Compound  System  Method  Remark  Result
a-SiO2 with a surface OH coverage of 4.1 per nm²  reaction O-H* + InCp → O-In* + CpH (InCp = (cyclopentadienyl)indium) at a full inhibitor layer of (dimethylamino)trimethylsilane (bound by SiMe3(NMe2) + H* → SiC3H9* + C2H7N; 2.8 per nm²), less one molecule per cell,, 1.45 nm² supercell, gas pressure 10 Pa  transition-state theory on r²SCAN+rVV10  not checked against measurements; one patch of a glass that a learned potential made; the slab has a lower form; with estimated vibrations  log10 of the net rate per site in s⁻¹, ignoring competing reactions (150 °C) -2.5; log10 of the net rate per site in s⁻¹, ignoring competing reactions (250 °C) -1.9; log10 of the net rate per site in s⁻¹, ignoring competing reactions (350 °C) -1.5
amorphous Al2O3 with 7.2 OH per nm², carrying the product of Mo(cht)(CO)3 → Mo(cht)(CO)2* + CO  reaction Mo(cht)(CO)2* + H2 → Mo(cht)(CO)(H2)* + CO, 1.11 nm² supercell, gas pressure 10 Pa  transition-state theory on optB88-vdW//r²SCAN+rVV10  not checked against measurements; one patch of a glass that a learned potential made; the ligand could probably leave far faster unaided; the slab has a lower form  log10 of the net rate per site in s⁻¹, ignoring competing reactions (150 °C) -15.6; log10 of the net rate per site in s⁻¹, ignoring competing reactions (250 °C) -11.6; log10 of the net rate per site in s⁻¹, ignoring competing reactions (350 °C) -8.9; log10 of the net rate per site in s⁻¹, ignoring competing reactions (450 °C) -6.9
(2×2)-O/Ru(0001) with 1/4 ML of O at hcp sites  reaction MoOCl4 → MoOCl3* + Cl*, 1.01 nm² supercell, gas pressure 10 Pa  transition-state theory on rev-vdW-DF2//r²SCAN+rVV10  this method missed its lab check on sticking probabilities; an upper limit; no saddle was found  log10 of the net rate per site in s⁻¹, ignoring competing reactions (150 °C) 4.2; log10 of the net rate per site in s⁻¹, ignoring competing reactions (250 °C) 4.2; log10 of the net rate per site in s⁻¹, ignoring competing reactions (350 °C) 4.1; log10 of the net rate per site in s⁻¹, ignoring competing reactions (450 °C) 4.1
amorphous HfO2 with 6.7 OH per nm²  reaction Hf(NMe2)4 → HfC8H24N4(H)* (in which the surface's O-H bond parts, with what it took from the surface in brackets; Hf(NMe2)4 = tetrakis(dimethylamido)hafnium) at a full inhibitor layer of 1,3-dimethylimidazol-2-ylidene (bound by IMe + H* → C5H9N2*; 0.8 per nm²), 1.19 nm² cell, gas at 10 Pa  transition-state theory on HSE06-D3(BJ)//r²SCAN+rVV10  not checked against measurements; crowded by its periodic images; one patch of a glass that a learned potential made; other bonds change too; the product can fall back, so it assumes a further step that takes 1 s; with estimated vibrations  log10 of the net rate per site in s⁻¹, ignoring competing reactions (150 °C) 3.9; log10 of the net rate per site in s⁻¹, ignoring competing reactions (250 °C) 1.4; log10 of the net rate per site in s⁻¹, ignoring competing reactions (350 °C) -2.1
a-Si3N4 surface bearing 4.3 NH2 groups and 4.3 NH groups per nm²  reaction [C5H7O2]* + Ru(cymene)(chd) → [C5H7O2]Ru(cymene)* + chd (Ru(cymene)(chd) = (1,3-cyclohexadiene)(p-cymene)ruthenium) at a full inhibitor layer of acetylacetone (enol) (bound by Hacac + NH2* → C5H7O2* + NH3; 3.4 per nm²), less one molecule per cell,, 1.16 nm² supercell, gas pressure 10 Pa  transition-state theory on rev-vdW-DF2//r²SCAN+rVV10  not checked against measurements; a spectator ligand has slipped on or left its metal; crowded by its periodic images; from a constrained structure, not a true saddle; its edge-sharing tetrahedra may be unusually reactive; one patch of a glass that a learned potential made; the products lie above the transition state; the slab has a lower form; with estimated vibrations  log10 of the net rate per site in s⁻¹, ignoring competing reactions (150 °C) -24.5; log10 of the net rate per site in s⁻¹, ignoring competing reactions (250 °C) -19.9; log10 of the net rate per site in s⁻¹, ignoring competing reactions (350 °C) -16.7